Simulation summary

Q: What does optB88-vdW//r²SCAN+rVV10 give for the reaction [C4H9S]* + Mo(C6H6)2 → [C4H9S]Mo(C6H6)* + C6H6 at a full inhibitor layer of butanethiol (bound by BuSH → C4H9S* + ½ H2; 6.1 per nm²) on W(110) (clean surface) (1.48 nm² supercell) (remark: not checked against measurements; from a constrained structure, not a true saddle)?
A: The activation energy E_a referenced to the adsorbed state is 9.50 eV.

Q: What does transition-state theory on rev-vdW-DF2//r²SCAN+rVV10 give for the reaction C2F3O2* → C2F3O* + O* at a full inhibitor layer of CF3COOH (bound by CF3COOH → C2O2F3* + ½ H2; 5.6 per nm²) on bare TiN(100) (1.78 nm² cell) (remark: r2SCAN+rVV10 missed its lab check on layers' densities and losses; faster ways of decomposing weren't searched; the loss may only thin the layer; the product can fall back, so it assumes a further step that takes 1 s; the products may lie far above their lowest places; with estimated vibrations)?
A: The log10 of the site-normalized net reaction rate in s⁻¹ at 150 °C, with competing channels neglected is -29.0, the log10 of the site-normalized net reaction rate in s⁻¹ at 250 °C, with competing channels neglected is -23.5, the log10 of the site-normalized net reaction rate in s⁻¹ at 350 °C, with competing channels neglected is -19.8 and the log10 of the site-normalized net reaction rate in s⁻¹ at 450 °C, with competing channels neglected is -17.1.

Q: What does transition-state theory on HSE06-D3(BJ)//r²SCAN+rVV10 give for the reaction O-H* + HfCl4 → O-HfCl3* + HCl at a full inhibitor layer of (dimethylamino)trimethylsilane (bound by SiMe3(NMe2) + H* → SiC3H9* + C2H7N; 3.1 per nm²), less one molecule per cell, on hydroxylated monoclinic HfO2(-111), with 2.3 terminal OH and 2.3 bridging OH per nm² (1.31 nm² cell, gas at 10 Pa) (remark: not checked against measurements; from a constrained structure, not a true saddle; the reference layer relaxed to a lower form; with estimated vibrations)?
A: The Arrhenius activation energy at 250 °C, relative to the adsorbed state is 1.46 eV, the log10(k/s⁻¹) from the adsorbed state at 250 °C is -0.3 and the log10 of the reactive uptake coefficient at 250 °C is 0.0.

Q: What does r²SCAN+rVV10 give for the reaction O-H* + Ru(EtCp)2 → O-Ru(EtCp)* + EtCpH (Ru(EtCp)2 = bis(ethylcyclopentadienyl)ruthenium) at a full inhibitor layer of (dimethylamino)dimethyl(3,3,3-trifluoropropyl)silane (bound by SiMe2(C2H4CF3)(NMe2) + H* → SiC5H10F3* + C2H7N; 2.1 per nm²) on a-SiO2 with an OH site density of 4.1 sites/nm² (1.45 nm² supercell) (remark: not checked against measurements; an unconfirmed saddle; one patch of a glass that a learned potential made; the slab has a lower form)?
A: The ΔE_TS (vs. separated reactants) is 1.97 eV and the activation energy E_a referenced to the adsorbed state is 2.78 eV.

Q: What does transition-state theory on r²SCAN+rVV10 give for the reaction TiI4 → TiI3* + I* at a full inhibitor layer of aniline (bound by aniline → C6H6N* + ½ H2; 1.9 per nm²) on Ru(0001) (clean surface) (1.57 nm² supercell, gas pressure 10 Pa) (remark: not checked against measurements; from a constrained structure, not a true saddle; other bonds change too; the inhibitors move aside, over an unknown barrier; with estimated vibrations)?
A: The log10 of the site-normalized net reaction rate in s⁻¹ at 250 °C, with competing channels neglected is 4.0, the log10 of the site-normalized net reaction rate in s⁻¹ at 400 °C, with competing channels neglected is 3.9 and the log10 of the site-normalized net reaction rate in s⁻¹ at 550 °C, with competing channels neglected is 3.9.